{"compound": "tetragonal (P42/nmc) ZrO2 doped with 3.12 at.% C (cation basis)", "system": "fully relaxed, single Zr31CO64 SQS", "method": "r2SCAN+rVV10", "remark": "the cell is held, and may deform if free", "Born effective charge Z* of C (average) [e]": 2.66, "Born effective charge Z* of Zr (average) [e]": 5.43, "Born effective charge Z* of O (average) [e]": -2.67}